DFT results

With HSE06, we obtain for substitutional Al on the Si site (Al_{Si}) in LaMn₂BSi₂ (#123) (substitution level 1/8) (remark: doubtful: it includes the strain energy of another functional's geometry) a ΔE_sub of 0.12 eV. Calculations on substitutional As on the Si site (As_{Si}) in Pd₂Si (#225) (substitution level 1/8) with PET-OMAD-S (machine-learned potential) yield a ΔE_sub of 1.27 eV.